r2SCAN+rVV10 run on monoclinic Ba3Pd2Sb4 in C2/m, No. 12 finished: colour CIELAB (L*) = 70, colour CIELAB (a*) = 0.00, colour CIELAB (b*) = 0.00, colour CIELAB (C*) = 1
HSE06 hybrid DFT run on monoclinic FeThBr6 in C2/c, No. 15 finished: sizes of the largest moments within atomic spheres (Fe) = 3.65 μB
r2SCAN meta-GGA run on tetragonal Ti3Au4Al in I4/mmm, No. 139 finished: mean Bader charge (Ti) = 1.45 e, mean Bader charge (Au) = -1.52 e, mean Bader charge (Al) = 1.70 e
r2SCAN meta-GGA run on tetragonal Ba2ScPd4Sb3 in P-4m2, No. 115 finished: width of hyperbolic range = 0.00 eV, mean interband ε2 from 800 to 2500 nm = 23
HSE06 hybrid DFT run on monoclinic C12H16Cl2N4Ni in P21/c, No. 14 finished: calculated band gap = 4.32 eV
r2SCAN + spin-orbit coupling run on monoclinic Ag2Mg2TeO6 in C2/m, No. 12 finished: r2SCAN gap with the coupling = 1.61 eV
HSE06 hybrid DFT run on La2Co3CuGe4 in P-4m2 finished: calculated band gap = 0.00 eV
r2SCAN meta-GGA run on tetragonal La2NiPt3Ge4 in P-4m2, No. 115 finished: nearest neighbours (Ni–Ge) = 2.50 Å, nearest neighbours (Pt–Ge) = 2.50 Å, nearest neighbours (La–Ni) = 3.31 Å
HSE06 hybrid DFT run on tetragonal LaIrPO in P4/nmm, No. 129 finished: calculated band gap = 0.00 eV
r2SCAN + spin-orbit coupling run on orthorhombic Sr3Sn2S7 in Pbam, No. 55 finished: valence spin splitting = 0.00 meV, valence spin splitting coefficient α = 0.00 eV Å, conduction spin splitting = 0.00 meV, conduction spin splitting coefficient α = 0.00 eV Å
r2SCAN meta-GGA run on Ag in P6/mmm finished: nearest neighbours (Ag–Ag) = 2.70 Å
r2SCAN meta-GGA run on orthorhombic Ca2Rh5Ge4 in Fmmm, No. 69 finished: resistivity times mean free path along worst axis = 46.5 ×10⁻¹⁶ Ω m²